Simulation summary

the aqueous equilibrium [Hf(OH)2(H2O)6]²⁺ + C6H8O7 ⇌ [Hf(C6H6O7)(H2O)5]²⁺ + 3 H2O, ligand, in any protonation state: citrate; ωB97M-V/SMD//B3LYP-D4 with no outer waters (remark: not checked against measurements, and ωB97M-V/SMD's mean absolute error on binding constants is 8.1 log units); decimal logarithm of the equilibrium constant K at 25 °C 11.1; Δ_rG° at 25 °C -63.6 kJ/mol
the aqueous equilibrium [ZrF2(OH)2(H2O)2] + HF + H2O ⇌ [ZrF3(OH)(H2O)4]; LC-ωPBE-D3(BJ)/SMD//B3LYP-D4 with no outer waters (remark: not checked against measurements, and ωB97M-V/SMD's mean absolute error on binding constants is 8.1 log units); decimal logarithm of the equilibrium constant K at 25 °C 3.0